monoclinic C10H20F2N2O2Si2 (P2_1/c) / r2SCAN+SOC / valence spin splitting: 0.00 meV / valence spin splitting coefficient α: 0.00 eV Å / conduction spin splitting: 0.00 meV / conduction spin splitting coefficient α: 0.00 eV Å
monoclinic Ba2Cd2P3 (C2/m) / r2SCAN+SOC / valence spin splitting: 0.00 meV / valence spin splitting coefficient α: 0.00 eV Å / conduction spin splitting: 0.00 meV / conduction spin splitting coefficient α: 0.00 eV Å
Ca2(BO3)(OH)·H2O (P1) / r2SCAN+SOC / valence spin splitting: 0.00 meV / conduction spin splitting: 0.00 meV
monoclinic Na3In2RhO6 (C2/m) / r2SCAN+SOC / valence spin splitting: 0.00 meV / valence spin splitting coefficient α: 0.00 eV Å / conduction spin splitting: 0.00 meV / conduction spin splitting coefficient α: 0.00 eV Å